Computed values

crystal & case & functional & remark & Δμ$_{spin}$ of the ferromagnetic slab (coated − uncoated) [μB per molecule] \\
\hline
bare Ni(111) surface & ordered monolayer of the thiol C12H23F3S (R-SH → RS* + ½ H2, R = 12,12,12-trifluorododecyl), 3.85 molecules/nm², 1 per cell & optB88-vdW on rev-vdW-DF2 geometries & not checked against measurements; uncertain by about 0.2 μB & -0.3 \\